Computed values

formula & symmetry & system & theory & unit-cell edge length a [angstrom] & c-axis length [angstrom] & average nearest-neighbor distance at the 4-coordinate dopant site [angstrom] & relative change in mean atomic volume [%] \\
\hline
In2GaAs3 & R3 & Al dopant on a Ga site (Al_Ga) (site 1 of 2), 1 out of 4 & DFT-r2SCAN & 7.279 & 20.77 & 2.491 & -0.032 \\